Simulation summary

At the G0W0@ωB97X-D3(BJ)//ωB97X-D3(BJ) level, gaseous SiF3Br (name: bromotrifluorosilane) shows an EB of occupied level 7 (numbered from the HOMO, degenerate levels grouped) of 18.8 eV.
At the G0W0@ωB97X-D3(BJ)//ωB97X-D3(BJ) level, gaseous La(iPrCp)2 (name: bis(isopropylcyclopentadienyl)lanthanum) (remark: not checked against measurements) shows an EB of occupied level 7 (numbered from the HOMO, degenerate levels grouped) of 12.0 eV, an EB of occupied level 8 (numbered from the HOMO, degenerate levels grouped) of 12.6 eV, an EB of occupied level 9 (numbered from the HOMO, degenerate levels grouped) of 12.9 eV, an EB of occupied level 10 (numbered from the HOMO, degenerate levels grouped) of 13.1 eV, an EB of occupied level 11 (numbered from the HOMO, degenerate levels grouped) of 13.4 eV and an EB of occupied level 12 (numbered from the HOMO, degenerate levels grouped) of 14.0 eV.
At the G0W0@ωB97X-D3(BJ)//ωB97X-D3(BJ) level, gaseous RuO2I2 (name: diiododioxoruthenium) (remark: not checked against measurements) shows an EB of occupied level 7 (numbered from the HOMO, degenerate levels grouped) of 12.6 eV, an EB of occupied level 8 (numbered from the HOMO, degenerate levels grouped) of 14.0 eV, an EB of occupied level 9 (numbered from the HOMO, degenerate levels grouped) of 14.1 eV, an EB of occupied level 10 (numbered from the HOMO, degenerate levels grouped) of 15.7 eV, an EB of occupied level 11 (numbered from the HOMO, degenerate levels grouped) of 16.0 eV and an EB of occupied level 12 (numbered from the HOMO, degenerate levels grouped) of 16.4 eV.
At the G0W0@ωB97X-D3(BJ)//ωB97X-D3(BJ) level, gaseous Mn(allyl)2 (name: bis(allyl)manganese) (remark: not checked against measurements; a ground state's spin is unsure) shows an EB of occupied level 7 (numbered from the HOMO, degenerate levels grouped) of 9.2 eV, an EB of occupied level 8 (numbered from the HOMO, degenerate levels grouped) of 9.5 eV, an EB of occupied level 9 (numbered from the HOMO, degenerate levels grouped) of 9.6 eV, an EB of occupied level 10 (numbered from the HOMO, degenerate levels grouped) of 10.5 eV, an EB of occupied level 11 (numbered from the HOMO, degenerate levels grouped) of 10.8 eV and an EB of occupied level 12 (numbered from the HOMO, degenerate levels grouped) of 12.1 eV.
At the G0W0@ωB97X-D3(BJ)//ωB97X-D3(BJ) level, gaseous SiMe3(CF3) (name: trimethyl(trifluoromethyl)silane) shows an EB of occupied level 7 (numbered from the HOMO, degenerate levels grouped) of 14.9 eV, an EB of occupied level 8 (numbered from the HOMO, degenerate levels grouped) of 15.3 eV, an EB of occupied level 9 (numbered from the HOMO, degenerate levels grouped) of 15.9 eV, an EB of occupied level 10 (numbered from the HOMO, degenerate levels grouped) of 16.3 eV, an EB of occupied level 11 (numbered from the HOMO, degenerate levels grouped) of 19.3 eV and an EB of occupied level 12 (numbered from the HOMO, degenerate levels grouped) of 19.4 eV.
At the G0W0@ωB97X-D3(BJ)//ωB97X-D3(BJ) level, gaseous Al(OiPr)2 (name: diisopropoxoaluminium) (remark: not checked against measurements) shows an EB of occupied level 7 (numbered from the HOMO, degenerate levels grouped) of 13.5 eV, an EB of occupied level 8 (numbered from the HOMO, degenerate levels grouped) of 13.8 eV, an EB of occupied level 9 (numbered from the HOMO, degenerate levels grouped) of 13.9 eV, an EB of occupied level 10 (numbered from the HOMO, degenerate levels grouped) of 14.8 eV, an EB of occupied level 11 (numbered from the HOMO, degenerate levels grouped) of 15.5 eV and an EB of occupied level 12 (numbered from the HOMO, degenerate levels grouped) of 16.1 eV.
At the G0W0@ωB97X-D3(BJ)//ωB97X-D3(BJ) level, gaseous WFCl3 (name: trichlorofluorotungsten) (remark: not checked against measurements) shows an EB of occupied level 7 (numbered from the HOMO, degenerate levels grouped) of 14.1 eV, an EB of occupied level 8 (numbered from the HOMO, degenerate levels grouped) of 14.4 eV, an EB of occupied level 9 (numbered from the HOMO, degenerate levels grouped) of 16.0 eV, an EB of occupied level 10 (numbered from the HOMO, degenerate levels grouped) of 16.3 eV, an EB of occupied level 11 (numbered from the HOMO, degenerate levels grouped) of 16.9 eV and an EB of occupied level 12 (numbered from the HOMO, degenerate levels grouped) of 25.2 eV.
According to G0W0@ωB97X-D3(BJ)//ωB97X-D3(BJ), gaseous SiOClBr (name: bromochlorooxosilicon) has an EB of occupied level 7 (numbered from the HOMO, degenerate levels grouped) of 14.1 eV, an EB of occupied level 8 (numbered from the HOMO, degenerate levels grouped) of 15.0 eV and an EB of occupied level 9 (numbered from the HOMO, degenerate levels grouped) of 17.5 eV.
According to G0W0@ωB97X-D3(BJ)//ωB97X-D3(BJ), gaseous RhO(OH) (name: hydroxooxorhodium) (remark: not checked against measurements) has an EB of occupied level 7 (numbered from the HOMO, degenerate levels grouped) of 12.2 eV, an EB of occupied level 8 (numbered from the HOMO, degenerate levels grouped) of 12.8 eV, an EB of occupied level 9 (numbered from the HOMO, degenerate levels grouped) of 13.8 eV, an EB of occupied level 10 (numbered from the HOMO, degenerate levels grouped) of 14.4 eV, an EB of occupied level 11 (numbered from the HOMO, degenerate levels grouped) of 14.9 eV and an EB of occupied level 12 (numbered from the HOMO, degenerate levels grouped) of 15.2 eV.
At the G0W0@ωB97X-D3(BJ)//ωB97X-D3(BJ) level, gaseous InF2 (name: indium difluoride) (remark: not checked against measurements) shows an EB of occupied level 7 (numbered from the HOMO, degenerate levels grouped) of 25.9 eV, an EB of occupied level 8 (numbered from the HOMO, degenerate levels grouped) of 26.3 eV and an EB of occupied level 9 (numbered from the HOMO, degenerate levels grouped) of 34.7 eV.
According to G0W0@ωB97X-D3(BJ)//ωB97X-D3(BJ), gaseous ZrEtCl3 (name: trichloro(ethyl)zirconium) (remark: not checked against measurements) has an EB of occupied level 7 (numbered from the HOMO, degenerate levels grouped) of 13.6 eV, an EB of occupied level 8 (numbered from the HOMO, degenerate levels grouped) of 15.1 eV, an EB of occupied level 9 (numbered from the HOMO, degenerate levels grouped) of 15.8 eV, an EB of occupied level 10 (numbered from the HOMO, degenerate levels grouped) of 20.4 eV, an EB of occupied level 11 (numbered from the HOMO, degenerate levels grouped) of 24.3 eV and an EB of occupied level 12 (numbered from the HOMO, degenerate levels grouped) of 24.5 eV.
According to G0W0@ωB97X-D3(BJ)//ωB97X-D3(BJ), gaseous Pd(O2CH) (name: (formato)palladium) (remark: not checked against measurements) has an EB of occupied level 7 (numbered from the HOMO, degenerate levels grouped) of 11.0 eV, an EB of occupied level 8 (numbered from the HOMO, degenerate levels grouped) of 11.2 eV, an EB of occupied level 9 (numbered from the HOMO, degenerate levels grouped) of 11.4 eV, an EB of occupied level 10 (numbered from the HOMO, degenerate levels grouped) of 11.8 eV, an EB of occupied level 11 (numbered from the HOMO, degenerate levels grouped) of 12.1 eV and an EB of occupied level 12 (numbered from the HOMO, degenerate levels grouped) of 12.4 eV.
According to G0W0@ωB97X-D3(BJ)//ωB97X-D3(BJ), gaseous GaH(OMe) (name: hydrido(methoxo)gallium) (remark: not checked against measurements) has an EB of occupied level 7 (numbered from the HOMO, degenerate levels grouped) of 15.2 eV, an EB of occupied level 8 (numbered from the HOMO, degenerate levels grouped) of 16.2 eV, an EB of occupied level 9 (numbered from the HOMO, degenerate levels grouped) of 21.9 eV, an EB of occupied level 10 (numbered from the HOMO, degenerate levels grouped) of 26.5 eV and an EB of occupied level 11 (numbered from the HOMO, degenerate levels grouped) of 30.3 eV.
According to G0W0@ωB97X-D3(BJ)//ωB97X-D3(BJ), gaseous CoF2(OH) (name: difluoro(hydroxo)cobalt) (remark: not checked against measurements) has an EB of occupied level 7 (numbered from the HOMO, degenerate levels grouped) of 14.3 eV, an EB of occupied level 8 (numbered from the HOMO, degenerate levels grouped) of 14.6 eV, an EB of occupied level 9 (numbered from the HOMO, degenerate levels grouped) of 14.6 eV, an EB of occupied level 10 (numbered from the HOMO, degenerate levels grouped) of 15.1 eV, an EB of occupied level 11 (numbered from the HOMO, degenerate levels grouped) of 15.3 eV and an EB of occupied level 12 (numbered from the HOMO, degenerate levels grouped) of 15.7 eV.
At the G0W0@ωB97X-D3(BJ)//ωB97X-D3(BJ) level, gaseous Ir(Me-amd)2 (name: bis(N,N'-dimethylacetamidinato)iridium) (remark: not checked against measurements) shows an EB of occupied level 7 (numbered from the HOMO, degenerate levels grouped) of 7.3 eV, an EB of occupied level 8 (numbered from the HOMO, degenerate levels grouped) of 7.6 eV, an EB of occupied level 9 (numbered from the HOMO, degenerate levels grouped) of 7.7 eV, an EB of occupied level 10 (numbered from the HOMO, degenerate levels grouped) of 8.0 eV, an EB of occupied level 11 (numbered from the HOMO, degenerate levels grouped) of 9.0 eV and an EB of occupied level 12 (numbered from the HOMO, degenerate levels grouped) of 9.6 eV.
According to G0W0@ωB97X-D3(BJ)//ωB97X-D3(BJ), gaseous Co(MeCp)(CO)2 (name: dicarbonyl(methylcyclopentadienyl)cobalt) (remark: not checked against measurements) has an EB of occupied level 7 (numbered from the HOMO, degenerate levels grouped) of 13.0 eV, an EB of occupied level 8 (numbered from the HOMO, degenerate levels grouped) of 13.7 eV, an EB of occupied level 9 (numbered from the HOMO, degenerate levels grouped) of 14.2 eV, an EB of occupied level 10 (numbered from the HOMO, degenerate levels grouped) of 14.5 eV, an EB of occupied level 11 (numbered from the HOMO, degenerate levels grouped) of 14.6 eV and an EB of occupied level 12 (numbered from the HOMO, degenerate levels grouped) of 14.9 eV.
According to G0W0@ωB97X-D3(BJ)//ωB97X-D3(BJ), gaseous SiClI (name: chloroiodosilylene) has an EB of occupied level 7 (numbered from the HOMO, degenerate levels grouped) of 16.5 eV.
According to G0W0@ωB97X-D3(BJ)//ωB97X-D3(BJ), gaseous InMe(vinyl) (name: methyl(vinyl)indium) (remark: not checked against measurements) has an EB of occupied level 7 (numbered from the HOMO, degenerate levels grouped) of 13.8 eV, an EB of occupied level 8 (numbered from the HOMO, degenerate levels grouped) of 14.0 eV, an EB of occupied level 9 (numbered from the HOMO, degenerate levels grouped) of 15.5 eV, an EB of occupied level 10 (numbered from the HOMO, degenerate levels grouped) of 18.5 eV, an EB of occupied level 11 (numbered from the HOMO, degenerate levels grouped) of 18.6 eV and an EB of occupied level 12 (numbered from the HOMO, degenerate levels grouped) of 21.6 eV.
According to G0W0@ωB97X-D3(BJ)//ωB97X-D3(BJ), gaseous LuS (name: lutetium monosulfide) (remark: not checked against measurements) has an EB of occupied level 7 (numbered from the HOMO, degenerate levels grouped) of 18.4 eV, an EB of occupied level 8 (numbered from the HOMO, degenerate levels grouped) of 36.3 eV and an EB of occupied level 9 (numbered from the HOMO, degenerate levels grouped) of 36.7 eV.
At the G0W0@ωB97X-D3(BJ)//ωB97X-D3(BJ) level, gaseous Fe(C4H6)(CO)3 (name: (butadiene)tricarbonyliron) (remark: not checked against measurements) shows an EB of occupied level 7 (numbered from the HOMO, degenerate levels grouped) of 13.3 eV, an EB of occupied level 8 (numbered from the HOMO, degenerate levels grouped) of 13.4 eV, an EB of occupied level 9 (numbered from the HOMO, degenerate levels grouped) of 13.9 eV, an EB of occupied level 10 (numbered from the HOMO, degenerate levels grouped) of 14.4 eV, an EB of occupied level 11 (numbered from the HOMO, degenerate levels grouped) of 14.7 eV and an EB of occupied level 12 (numbered from the HOMO, degenerate levels grouped) of 15.4 eV.
According to G0W0@ωB97X-D3(BJ)//ωB97X-D3(BJ), gaseous Rh(C5Me5)(C2H4) (name: (ethylene)(pentamethylcyclopentadienyl)rhodium) (remark: not checked against measurements) has an EB of occupied level 7 (numbered from the HOMO, degenerate levels grouped) of 9.9 eV, an EB of occupied level 8 (numbered from the HOMO, degenerate levels grouped) of 11.8 eV, an EB of occupied level 9 (numbered from the HOMO, degenerate levels grouped) of 11.8 eV, an EB of occupied level 10 (numbered from the HOMO, degenerate levels grouped) of 12.6 eV, an EB of occupied level 11 (numbered from the HOMO, degenerate levels grouped) of 13.0 eV and an EB of occupied level 12 (numbered from the HOMO, degenerate levels grouped) of 13.4 eV.
At the G0W0@ωB97X-D3(BJ)//ωB97X-D3(BJ) level, gaseous Zr(OMe)4(CO) (name: carbonyltetramethoxozirconium) (remark: not checked against measurements) shows an EB of occupied level 7 (numbered from the HOMO, degenerate levels grouped) of 14.9 eV, an EB of occupied level 8 (numbered from the HOMO, degenerate levels grouped) of 15.1 eV, an EB of occupied level 9 (numbered from the HOMO, degenerate levels grouped) of 15.2 eV, an EB of occupied level 10 (numbered from the HOMO, degenerate levels grouped) of 15.2 eV, an EB of occupied level 11 (numbered from the HOMO, degenerate levels grouped) of 15.5 eV and an EB of occupied level 12 (numbered from the HOMO, degenerate levels grouped) of 17.0 eV.
According to G0W0@ωB97X-D3(BJ)//ωB97X-D3(BJ), gaseous MoCl5(NiPr2) (name: pentachloro(diisopropylamido)molybdenum) (remark: not checked against measurements; spin-contaminated) has an EB of occupied level 7 (numbered from the HOMO, degenerate levels grouped) of 11.1 eV, an EB of occupied level 8 (numbered from the HOMO, degenerate levels grouped) of 11.1 eV, an EB of occupied level 9 (numbered from the HOMO, degenerate levels grouped) of 11.9 eV, an EB of occupied level 10 (numbered from the HOMO, degenerate levels grouped) of 12.1 eV, an EB of occupied level 11 (numbered from the HOMO, degenerate levels grouped) of 12.6 eV and an EB of occupied level 12 (numbered from the HOMO, degenerate levels grouped) of 13.0 eV.
At the G0W0@ωB97X-D3(BJ)//ωB97X-D3(BJ) level, gaseous SnH2(vinyl) (name: dihydrido(vinyl)tin) (remark: not checked against measurements) shows an EB of occupied level 7 (numbered from the HOMO, degenerate levels grouped) of 14.1 eV, an EB of occupied level 8 (numbered from the HOMO, degenerate levels grouped) of 15.4 eV, an EB of occupied level 9 (numbered from the HOMO, degenerate levels grouped) of 16.4 eV, an EB of occupied level 10 (numbered from the HOMO, degenerate levels grouped) of 16.7 eV, an EB of occupied level 11 (numbered from the HOMO, degenerate levels grouped) of 19.1 eV and an EB of occupied level 12 (numbered from the HOMO, degenerate levels grouped) of 24.3 eV.
At the G0W0@ωB97X-D3(BJ)//ωB97X-D3(BJ) level, gaseous Nb(NEt2)2 (name: bis(diethylamido)niobium) (remark: not checked against measurements) shows an EB of occupied level 7 (numbered from the HOMO, degenerate levels grouped) of 10.8 eV, an EB of occupied level 8 (numbered from the HOMO, degenerate levels grouped) of 12.3 eV, an EB of occupied level 9 (numbered from the HOMO, degenerate levels grouped) of 12.5 eV, an EB of occupied level 10 (numbered from the HOMO, degenerate levels grouped) of 13.0 eV, an EB of occupied level 11 (numbered from the HOMO, degenerate levels grouped) of 13.1 eV and an EB of occupied level 12 (numbered from the HOMO, degenerate levels grouped) of 13.6 eV.
At the G0W0@ωB97X-D3(BJ)//ωB97X-D3(BJ) level, gaseous GeCl4(NHMe2) (name: tetrachloro(dimethylamine)germanium) shows an EB of occupied level 7 (numbered from the HOMO, degenerate levels grouped) of 14.2 eV, an EB of occupied level 8 (numbered from the HOMO, degenerate levels grouped) of 14.8 eV, an EB of occupied level 9 (numbered from the HOMO, degenerate levels grouped) of 15.1 eV, an EB of occupied level 10 (numbered from the HOMO, degenerate levels grouped) of 16.4 eV, an EB of occupied level 11 (numbered from the HOMO, degenerate levels grouped) of 16.8 eV and an EB of occupied level 12 (numbered from the HOMO, degenerate levels grouped) of 18.0 eV.
According to G0W0@ωB97X-D3(BJ)//ωB97X-D3(BJ), gaseous SiCl2(NEtMe) (name: dichloro(ethylmethylamido)silicon) (remark: not checked against measurements) has an EB of occupied level 7 (numbered from the HOMO, degenerate levels grouped) of 12.6 eV, an EB of occupied level 8 (numbered from the HOMO, degenerate levels grouped) of 12.7 eV, an EB of occupied level 9 (numbered from the HOMO, degenerate levels grouped) of 12.7 eV, an EB of occupied level 10 (numbered from the HOMO, degenerate levels grouped) of 13.0 eV, an EB of occupied level 11 (numbered from the HOMO, degenerate levels grouped) of 13.2 eV and an EB of occupied level 12 (numbered from the HOMO, degenerate levels grouped) of 13.6 eV.
According to G0W0@ωB97X-D3(BJ)//ωB97X-D3(BJ), gaseous AsEt (name: ethylarsenic) (remark: not checked against measurements) has an EB of occupied level 7 (numbered from the HOMO, degenerate levels grouped) of 14.8 eV, an EB of occupied level 8 (numbered from the HOMO, degenerate levels grouped) of 15.7 eV, an EB of occupied level 9 (numbered from the HOMO, degenerate levels grouped) of 16.8 eV, an EB of occupied level 10 (numbered from the HOMO, degenerate levels grouped) of 18.3 eV, an EB of occupied level 11 (numbered from the HOMO, degenerate levels grouped) of 20.8 eV and an EB of occupied level 12 (numbered from the HOMO, degenerate levels grouped) of 21.0 eV.
At the G0W0@ωB97X-D3(BJ)//ωB97X-D3(BJ) level, gaseous Rh(OH)2 (name: dihydroxorhodium) (remark: not checked against measurements) shows an EB of occupied level 7 (numbered from the HOMO, degenerate levels grouped) of 11.8 eV, an EB of occupied level 8 (numbered from the HOMO, degenerate levels grouped) of 12.0 eV, an EB of occupied level 9 (numbered from the HOMO, degenerate levels grouped) of 12.5 eV, an EB of occupied level 10 (numbered from the HOMO, degenerate levels grouped) of 13.0 eV, an EB of occupied level 11 (numbered from the HOMO, degenerate levels grouped) of 13.5 eV and an EB of occupied level 12 (numbered from the HOMO, degenerate levels grouped) of 14.0 eV.
At the G0W0@ωB97X-D3(BJ)//ωB97X-D3(BJ) level, gaseous Ge(dmae)2 (name: bis(2-dimethylaminoethoxo)germanium) shows an EB of occupied level 7 (numbered from the HOMO, degenerate levels grouped) of 11.2 eV, an EB of occupied level 8 (numbered from the HOMO, degenerate levels grouped) of 12.6 eV, an EB of occupied level 9 (numbered from the HOMO, degenerate levels grouped) of 12.9 eV, an EB of occupied level 10 (numbered from the HOMO, degenerate levels grouped) of 13.3 eV, an EB of occupied level 11 (numbered from the HOMO, degenerate levels grouped) of 13.5 eV and an EB of occupied level 12 (numbered from the HOMO, degenerate levels grouped) of 14.1 eV.
At the G0W0@ωB97X-D3(BJ)//ωB97X-D3(BJ) level, gaseous RuMe3 (name: trimethylruthenium) (remark: not checked against measurements) shows an EB of occupied level 7 (numbered from the HOMO, degenerate levels grouped) of 10.7 eV, an EB of occupied level 8 (numbered from the HOMO, degenerate levels grouped) of 13.4 eV, an EB of occupied level 9 (numbered from the HOMO, degenerate levels grouped) of 13.6 eV, an EB of occupied level 10 (numbered from the HOMO, degenerate levels grouped) of 14.0 eV, an EB of occupied level 11 (numbered from the HOMO, degenerate levels grouped) of 14.0 eV and an EB of occupied level 12 (numbered from the HOMO, degenerate levels grouped) of 21.5 eV.
According to G0W0@ωB97X-D3(BJ)//ωB97X-D3(BJ), gaseous Cu(nacnac)(C2H4) (name: (N,N'-dimethyl-2,4-pentanediiminato)(ethylene)copper) (remark: not checked against measurements) has an EB of occupied level 7 (numbered from the HOMO, degenerate levels grouped) of 10.1 eV, an EB of occupied level 8 (numbered from the HOMO, degenerate levels grouped) of 10.6 eV, an EB of occupied level 9 (numbered from the HOMO, degenerate levels grouped) of 10.7 eV, an EB of occupied level 10 (numbered from the HOMO, degenerate levels grouped) of 11.2 eV, an EB of occupied level 11 (numbered from the HOMO, degenerate levels grouped) of 11.8 eV and an EB of occupied level 12 (numbered from the HOMO, degenerate levels grouped) of 12.4 eV.